{"formula": "Sb2O2ICl", "sg": "C2/m", "xc": "r2SCAN with independent particles and HSE06's gap", "optical absorption coefficient α at 350 nm [per μm]": 6.47}
{"formula": "Sb2O2BrCl", "sg": "P-1", "xc": "r2SCAN with independent particles and HSE06's gap", "optical absorption coefficient α at 350 nm [per μm]": 2.21}